Task: estimate the r²SCAN (VASP) result for oxygen adsorbed on Ru(0001) after dosing 3 L O2 at 350 K.
Answer: chemisorption energy of the last oxygen atoms added -3.03 eV and average adsorption energy E_ads per oxygen adatom -3.01 eV

Task: estimate the RPA (VASP, free layers: 2, k points: 12, layers: 4) result for an O adlayer on a monolayer W film on Ru(0001) under an imposed strain of +1%.
Answer: O adsorption energy at 1/4 ML coverage -4.30 eV

Task: estimate the HSE06 hybrid DFT result for the Si jump along O-Si⁴⁺-O around site 8 (Si-O-Si bond angles of 129° and 153°) in Si(110)/SiO2 interface model A strained by +3.2%.
Answer: formation energy with respect to the atom in crystalline silicon 3.45 eV, total-energy change for the migration step -0.450 eV and activation barrier E_a for the diffusion jump 0.58 eV

Task: estimate the BEEF-vdW (VASP, free layers: 2, k points: 12, layers: 4, spin orbit: False) result for an O adlayer on a monolayer Ir film on Cu(111) under an imposed strain of +6%.
Answer: O adsorption energy at 1/4 ML coverage -1.94 eV and frequency of the oxygen vibration normal to the surface at 1/4 ML coverage 505 1/cm

Task: estimate the HSE06 (VASP, on a learned potential's structure, mesh ang: 17.5) result for the Cu Σ5(310) STGB.
Answer: E_GB 0.785 J/m2

Task: estimate the HSE06 (our DFT code, free layers: 2, layers: 4) result for atomic oxygen on the Pt monolayer supported on Ag/Au(111).
Answer: O adsorption energy at 1/4 ML coverage -1.51 eV, differential O adsorption energy from 1/4 to 1/2 ML -0.76 eV and adsorption-induced work-function shift ΔΦ at θ = 1/4 ML 0.05 eV

Q: What does kinetic Monte Carlo on r²SCAN (VASP) give for oxygen adsorbed on Al(111) after dosing 1000 L O2 at 250 K?
A: The Θ(O) is 0.99 ML.

Q: What does r²SCAN (VASP, relaxed) give for P substituting for Ge in plane 2 (site 1, 2 Ge and 2 Si neighbors) at the a-Ti0.50(Si,Ge)0.50/Si0.5Ge0.5 interface, sample 2?
A: The bulk-to-site segregation energy is -0.45 eV, the n-SBH change is -0.108 eV and the dopant-induced volume change is -1.24 Å3.

Q: What does CCSD(T) (Psi4, basis: cc-pV(T+d)Z) give for the formation of H3Si–BCl–SiH3 from BCl and H3Si–SiH3 by insertion?
A: The ΔE‡ for insertion is 70.73 kJ mol⁻¹.

Q: What does CCSD(T) at the basis limit give for the formation of H3Ge–SiHBr–OH from SiHBr and H3Ge–OH by insertion?
A: The ΔE‡ for insertion is -45.52 kJ mol⁻¹ and the reaction energy E_rxn is -277.03 kJ mol⁻¹.

Q: What does r²SCAN (VASP, unrelaxed, k points: 4) give for C for Si in plane 3 (site 2, with 2 Ge and 2 Si as neighbours) at a contact of amorphous Ti0.62(Si,Ge)0.38 on Si0.5Ge0.5, sample 1?
A: The bulk-to-site segregation energy is -0.12 eV and the n-SBH change is 0.05 eV.

Q: What does r2SCAN meta-GGA give for Sn for Si in plane 3 (site 1, with 4 Si as neighbours) at a contact of amorphous Mo0.33Si0.67 on Si, sample 3?
A: The dopant-induced volume change is 5.97 Å3, the residual energy following removal of the dopant impurity is 0.00052 eV and the unsigned residual change in volume following dopant removal is 0.14 Å3.